Simulation summary

rhombohedral Sn₂Zn₅S₇ (R3m) by MS1 (remark: doubtful: the gap is so narrow that the bands may be crossed or inverted) -> calculated band gap 0.0 eV